HgGaAlS4 [I-4]; DFT-r2SCAN; field gradient Vzz (Hg) 9.41 ×10²¹ V/m²; field gradient's asymmetry (Hg) 0.00; quadrupole coupling size (Hg) 88.0 MHz; highest NQR line (Hg) 44.0 MHz
Cr4 N1 [#109]; r2SCAN + spin-orbit coupling; magnetic anisotropy constant 0.69 MJ/m³; magnetic anisotropy energy 0.065 meV per magnetic atom
Ir1 Nb1 Ni1 Rh1 [#47]; DFT-r2SCAN; field gradient's asymmetry (Ni) 0.62
Cs3AuCl2 [Immm]; r2SCAN+rVV10; field gradient Vzz (Au) 0.84 ×10²¹ V/m²; field gradient's asymmetry (Au) 0.50; quadrupole coupling size (Au) 11.1 MHz; highest NQR line (Au) 5.77 MHz